| Compound | Space group | observed | Functional | Enthalpy of formation [eV atom⁻¹] |
|---|---|---|---|---|
| AgBiS2 | C2 | AgBiS2 (phase not stated): formation enthalpy -118.6 kJ/mol (298 K, EMF) | r²SCAN+D4 | -0.33 |
| La3Pd5Si | Imma | - | DFT-r2SCAN | -0.92 |